Calculated properties

Q: What does PBEsol on r2SCAN+rVV10 geometries give for Ba/Hf co-doped CaTiO₃ perovskite (4 Ba replacing Ca and 4 Hf replacing Ti per 8 f.u.) (single SQS, zero stress, space group P1, pseudocubic axes with a ≤ b ≤ c) (remark: not checked against measurements)?
A: The average calcium Born charge along a is 2.57 e, the mean Born charge of calcium in the b direction is 2.59 e, the mean Born effective charge Z*cc of Ca is 2.49 e, the average barium Born charge along a is 2.70 e, the mean Born charge of barium in the b direction is 2.72 e and the mean Born effective charge Z*cc of Ba is 2.84 e.

Q: What does r2SCAN+rVV10 give for a single Co adatom at a densely packed step edge of Pt(100)?
A: The first-neighbor distance to Pt at the foot of the step is 2.47 Å, the net Bader charge at the bottom of the step is 0.69 e and the unsigned Hirshfeld atomic spin moment at the foot of the step is 2.45 μB.

Task: estimate the LAK on r2SCAN geometries result for an O atom (bonded to 2 In and 2 Zn; 3.79 Å from the defect) at an O vacancy holding one H (charge -1; as H on metal; the missing O was bonded to 2 In, 1 Ga and 1 Zn; nearest metals Zn at 2.0 Å, Ga at 2.1 Å, In at 2.3 Å, In at 2.5 Å and In at 3.2 Å) in amorphous indium gallium zinc oxide with an atomic ratio of In:Ga:Zn = 3:1:1 (remark: such values missed their lab check; a learned potential made the glass; it may ionize in a larger cell; metals trap two of the electrons, and in HSE06 such forms are almost never as stable as charge +1).
Answer: ¹⁷O quadrupolar coupling constant C_Q 3.51 MHz

Task: estimate the HSE06 on r2SCAN geometries result for an O atom (bonded to 2 Ga and 1 Zn; 3.68 Å from the defect) at an O vacancy (charge +2; the missing O was bonded to 1 In and 2 Ga; nearest metals Ga at 2.1 Å, Ga at 2.3 Å, In at 3.2 Å, In at 3.4 Å and Ga at 3.5 Å) in amorphous indium gallium zinc oxide with an atomic ratio of In:Ga:Zn = 1:2:1 (remark: such values missed their lab check; a learned potential made the glass; the structure isn't a minimum in HSE06; includes a lasting rearrangement of the glass).
Answer: ¹⁷O quadrupolar coupling constant C_Q 4.19 MHz

Task: estimate the BEEF-vdW + harmonic transition-state theory on rescaled rev-vdW-DF2 geometries and vibrations result for diffusion of B toward the bulk at the stepped Ir(211) surface (from the most stable adsorbed state of B to its most stable absorbed state at depth ≤ 2.15 Å, at 1.4 atoms/nm²) (remark: not checked against measurements; the saddle leads to a state with a displaced host atom).
Answer: log10 k (k in s⁻¹) at 200 °C -4.5, log10 k (k in s⁻¹) at 300 °C -1.4 and log10 k (k in s⁻¹) at 400 °C 0.7

Task: estimate the r2SCAN molecular dynamics result for the recoil ejection of TiO from the surface of initially bare TiN(100), with N replaced by O at 8.4 per nm² (E_kick = 10.32 eV away from the surface along its normal, on TiO as a whole incl. bridging ligands, single run, 2 Ti-N, 2 Ti-O and 4 O-Ti anchoring bonds, Ti 0.36 Å below the topmost atom, 0.71 nm² cell, 0 K).
Answer: max. TiO restoring force 3.95 eV/Å, vertical displacement of TiO at maximum force 1.55 Å, emission angle θ with respect to the surface normal as the TiO comes clear 46 deg, lateral center-of-mass kinetic energy of TiO upon detachment from the surface 0.34 eV, rovibrational kinetic energy of TiO as it clears the surface 0.63 eV and Ek(slab) when the TiO gets clear of the surface 1.19 eV

Task: estimate the r²SCAN result for interstitial aluminum in wurtzite AlN in P6₃mc (spin-polarized, total moment 0 μB at charge state +3 and 1 μB at charge state +2, not the lowest-energy structure but a metastable one at charge state +2) (remark: one charge is never the lowest (negative U); one vibration describes it poorly; such values missed their lab check).
Answer: mean number of phonons emitted (Huang–Rhys factor) on relaxing in charge state +3 from the charge +2 geometry 43, effective vibrational quantum ħΩ at charge +3 along the generalized coordinate Q between charge states +3 and +2 35 meV, effective vibrational quantum ħΩ at charge +2 along the generalized coordinate Q between charge states +3 and +2 31 meV and emission FWHM at 0 K for hole capture in charge state +2 0.46 eV

Task: estimate the r2SCAN-D4/SMD//B3LYP-D4 with 12 explicit outer waters result for the loss of H⁺ from [Sc(H₃SiO₄)(H₂O)₅]²⁺ to form [Sc(H₃SiO₄)(OH)(H₂O)₄]⁺ in aqueous solution (ligand, in any protonation state: silicate) (remark: the same calculation in ωB97M-V/SMD missed its lab check; the method's mean absolute error on like measurements is 2.6 log units).
Answer: pKa value at 25 °C 0.3

Task: estimate the HSE06 on r2SCAN geometries result for a Zn atom (bonded to 4 O; 2.40 Å from the defect) at interstitial H (charge +1; as a hydroxyl; nearest metals Zn at 2.4 Å, Zn at 2.4 Å, Zn at 2.5 Å, Zn at 2.5 Å and In at 3.0 Å) in amorphous In-Zn oxide (In:Zn = 1:3) (remark: such values missed their lab check; a learned potential made the glass; includes a lasting rearrangement of the glass; the sign means little, as η is near 1).
Answer: ⁶⁷Zn quadrupole coupling C_Q (eQV_zz/h) -22.5 MHz

Task: estimate the result of a collision-limit estimate on PBE0-D3(BJ) for the gas-phase reaction Ir(C5Me5)(CO)2 → Ir(CO)2 + C5Me5 (remark: not checked against measurements; spin-orbit coupling is treated only roughly).
Answer: upper bound on log10(k∞/s⁻¹) at 200 °C -23.2, upper bound on log10(k∞/s⁻¹) at 300 °C -15.8 and upper bound on log10(k∞/s⁻¹) at 400 °C -10.7

Q: What does B3LYP-D4/C-PCM give for the first transition state for hydrolysis of the Si-O bond of the SiGe cluster model Si(GeH₃)₃-OH in aqueous solution (3 further explicit waters, in pure water, associative path; at this point: Si-O forms and H transfer) (remark: the vibrations don't confirm a saddle)?
A: The internuclear distance of the scissile Si–O bond to the leaving group is 1.719 Å, the imaginary frequency magnitude is 14 cm⁻¹, the internuclear distance of the nascent Si–O bond is 1.844 Å and the bond angle between the attacking and departing groups is 88 deg.

Q: What does LC-ωPBE-D3(BJ)/SMD//B3LYP-D4 with no outer waters give for the aqueous conversion of [Fe(C2O4)(OH)(H2O)3]⁻ (octahedral, quintet, ligand bound by 2 carboxyl O) to [Fe(C2O4)(OH)(H2O)2]⁻ (trigonal bipyramidal, quintet, ligand bound by 2 carboxyl O) (balanced by liquid water; ligand, in any protonation state: oxalate) (remark: not checked against measurements)?
A: The standard Gibbs free energy change at 25 °C is -8.6 kJ mol⁻¹.